Calculated properties

wurtzite GaN doped with Sc (41.7% of all cation sites), with the dopants filling adjacent c-planes in sequence, Ga28Sc20N48 cell at its equilibrium lattice parameters
functional: r2SCAN+rVV10
density: 4.860 g/cm³
ω_eff,⊥ of the polar phonons (⊥ c): 533 cm^-1
ω_eff,∥ of the polar phonons (∥ c): 499 cm^-1